Calculated properties

compound & symmetry & case & theory & result & expt. \\
\hline
tetragonal CrRh2O6 & P42/mnm, #136 & - & r2SCAN & magnetization M 0.01 μB per atom & - \\
hexagonal NaCu4TeSe3 & P-6m2, #187 & treated as non-magnetic & r2SCAN & ρ 5.67 g cm⁻³; cohesive energy 3.25 eV per atom; N(E_F) 0.27 per eV per atom & - \\
orthorhombic Li4MnCrN4 & Pmmn, #59 & - & r2SCAN & volume per atom 10.0 Å3/atom & - \\
tetragonal BaPb3Cl4F4 & P4mm, #99 & - & HSE06 & formation energy per atom -2.24 eV per atom & - \\
FeNiSn & F-43m & - & r2SCAN & ρ 7.83 g cm⁻³; decomposition energy (negative if stable) 150 meV atom⁻¹; cohesive energy 4.18 eV per atom; N(E_F) 0.45 per eV per atom & - \\
Co5Ni3 & P4/mmm & - & r2SCAN & volume per atom 10.7 Å3/atom & - \\
orthorhombic AlPO4 & Cmcm, #63 & - & r2SCAN0 & calculated energy band gap 8.80 eV & AlPO4 (phase not stated): optical gap = 8.1 eV \\
trigonal SrRu2O6 & P-31m, #162 & bands: r2scan & r2SCAN & bandwidth W of the frontier d states 2.35 eV; magnitude of the largest tight-binding hopping matrix element of the frontier d bands 0.372 eV; frontier d-level spread 0.21 eV & - \\
tetragonal GdCo2Si2 & I4/mmm, #139 & - & r2SCAN & rigidity modulus 105 GPa; E-modulus 256 GPa & - \\
monoclinic SrNi2B2 & C2/c, #15 & - & r2SCAN & volume per atom 13.1 Å3/atom & - \\
orthorhombic Mn & Cmcm, #63 & - & r2SCAN & formation energy per atom 0.00 eV per atom & Mn (β, P4332): formation enthalpy = 2 kJ/mol (298 K) \\
VCrB & Cmcm & - & r2SCAN & ρ 6.17 g cm⁻³; decomposition energy (negative if stable) 81 meV atom⁻¹; cohesive energy 5.31 eV per atom; N(E_F) 0.16 per eV per atom & - \\
NaTlFe2O6 & R3 & - & r2SCAN+U & magnetization M 0.80 μB per atom & - \\
orthorhombic HgCdTe2 & Pmc21, #26 & - & r2SCAN+rVV10 & magnetization M 0.00 μB per atom & - \\
CdSO4 & I41/amd & - & HSE06 & calculated min. direct gap 5.44 eV & - \\
monoclinic BiAuO2 & C2/c, #15 & - & r2SCAN & formation energy per atom -0.76 eV per atom & - \\